1. cubic yttrium(III) oxide, Al_Y-Oᵢ, charge +1, spin 1/2, on the Y site with 6 O at a mean 2.28 Å, about C1 symmetry, nucleus: O with 1 O at 1.44 Å, 1 Al at 1.92 Å and 2 Y at 2.51 to 2.67 Å, part of the defect, 2.52 Å from the atom with the most spin: HSE06 hybrid DFT (remark: this charge is never the stable one) p-projected spin magnetization within the atom's PAW sphere 0.109 electrons
2. m-hafnium dioxide, Ba_Hf-Liᵢ, charge 0, spin 1/2, about C1 symmetry, nucleus: O with 3 Hf at 2.04 to 2.12 Å, 2.63 Å from the atom with the most spin: HSE06 hybrid DFT (remark: this charge is never the stable one) p-projected spin magnetization within the atom's PAW sphere 0.022 electrons
3. w-aluminium nitride, B_Al-Ge_Al, charge 0, spin 1/2, about C1 symmetry, nucleus: N with 1 B at 1.58 Å, 2 Al at 1.93 to 1.95 Å and 1 Ge at 2.08 Å, 2.08 Å from the atom with the most spin: HSE06 hybrid DFT (remark: this charge is never the stable one) p-projected spin magnetization within the atom's PAW sphere 0.140 electrons
4. monoclinic zirconium oxide, S_O, charge +3, spin 1/2, on the O site with 3 Zr at a mean 2.09 Å, about C1 symmetry, nucleus: O with 3 Zr at 2.06 to 2.17 Å, 2.54 Å from the atom with the most spin: HSE06 hybrid DFT (remark: this charge is never the stable one) p-projected spin magnetization within the atom's PAW sphere 0.075 electrons
5. wurtzite zinc monoxide, Ag_Zn-Sn_Zn, charge +2, spin 1/2, about C1 symmetry, nucleus: O with 2 Zn at 1.95 to 1.99 Å, 1 Ag at 2.08 Å and 1 Sn at 2.15 Å, 2.08 Å from the atom with the most spin: HSE06 hybrid DFT p-projected spin magnetization within the atom's PAW sphere 0.071 electrons
6. alpha-quartz silicon(IV) oxide [P3₂21, No. 154], N_O-Liᵢ, charge +1, spin 1/2, about C1 symmetry, nucleus: O with 2 Si at 1.61 to 1.62 Å, 2.65 Å from the atom with the most spin: HSE06 hybrid DFT p-projected spin magnetization within the atom's PAW sphere 0.019 electrons
7. α-gallium mononitride, As_N-B_Ga, charge +1, spin 1/2, about Cs symmetry, nucleus: N with 1 B at 1.57 Å and 3 Ga at 2.01 to 2.06 Å, 2.87 Å from the atom with the most spin, mean of 3 alike: HSE06 hybrid DFT p-projected spin magnetization within the atom's PAW sphere 0.062 electrons
8. beta-Si3N4 [P63/m], Al on Si's site next to B on Si's site, charge -1, spin 1/2, about Cs symmetry, nucleus: N with 3 Si at 1.73 to 1.75 Å, 2.84 Å from the atom with the most spin, mean of 2 alike: HSE06 hybrid DFT p-projected spin magnetization within the atom's PAW sphere 0.046 electrons
9. ordered Hf₀.₅Zr₀.₅O₂ [Pc, No. 7], Al_Zr-W_Hf, polar orthorhombic phase, Hf and Zr in alternate (001) planes, charge +2, spin 1/2, about C1 symmetry, nucleus: O with 1 W at 1.97 Å and 2 Zr at 2.09 to 2.39 Å, 2.7 Å from the atom with the most spin: HSE06 hybrid DFT p-projected spin magnetization within the atom's PAW sphere 0.035 electrons
10. bixbyite indium sesquioxide, N_O-N_O, charge +2, spin 1, about C2 symmetry, nucleus: O with 4 In at 2.16 to 2.23 Å, 2.83 Å from the atom with the most spin, mean of 2 alike: HSE06 hybrid DFT p-projected spin magnetization within the atom's PAW sphere 0.020 electrons
11. rutile (titanium(IV) oxide), Mg_Ti-Vac_O, charge +1, spin 1/2, about C1 symmetry, nucleus: Ti with 6 O at 1.82 to 2.24 Å, 2.24 Å from the atom with the most spin: HSE06 hybrid DFT (remark: this charge is never the stable one) p-projected spin magnetization within the atom's PAW sphere -0.002 electrons, d-orbital spin population in the atom's PAW sphere -0.011 electrons
12. Si2N2O [Cmc21], Mn on Si's site, charge 0, spin 3/2, about C1 symmetry, nucleus: O with 1 Si at 1.62 Å and 1 Mn at 1.77 Å, 1.77 Å from the atom with the most spin: HSE06 hybrid DFT p-projected spin magnetization within the atom's PAW sphere 0.053 electrons
13. α-Al2O3 [R-3c], C on O's site next to Zr on Al's site, charge 0, spin 1/2, about C1 symmetry, nucleus: O with 3 Al at 1.84 to 1.98 Å and 1 Zr at 2.08 Å, 4.05 Å from the atom with the most spin: HSE06 hybrid DFT p-projected spin magnetization within the atom's PAW sphere 0.022 electrons
14. BN [F-43m], Be on B's site next to Be on B's site, charge -1, spin 1/2, about C2v symmetry, nucleus: N with 2 B at 1.49 Å and 2 Be at 1.69 to 1.70 Å, with the most spin: HSE06 hybrid DFT p-projected spin magnetization within the atom's PAW sphere 0.319 electrons
15. tetragonal SrTiO3 [I4/mcm], Re on Ti's site, charge +2, spin 1/2, about C1 symmetry, nucleus: O with 1 Re at 1.95 Å, 1 Ti at 2.02 Å and 2 Sr at 2.72 to 2.74 Å, 1.95 Å from the atom with the most spin: HSE06 hybrid DFT (remark: some of the distortion may be the host's own) p-projected spin magnetization within the atom's PAW sphere 0.043 electrons
16. β-Ga2O3 [C2/m], Mg on Ga's site next to Sn on Ga's site, charge +1, spin 1/2, on the Ga site with 6 O at a mean 2.00 Å and the Ga site with 6 O at a mean 2.00 Å, about C1 symmetry, nucleus: O with 3 Ga at 1.85 to 1.93 Å, 2.76 Å from the atom with the most spin: HSE06 hybrid DFT p-projected spin magnetization within the atom's PAW sphere 0.029 electrons
17. rutile tin(IV) oxide, N_O-N_O, charge +1, spin 1/2, about C1 symmetry, nucleus: O with 3 Sn at 2.06 Å, 3.73 Å from the atom with the most spin: HSE06 hybrid DFT (remark: this charge is never the stable one) p-projected spin magnetization within the atom's PAW sphere 0.014 electrons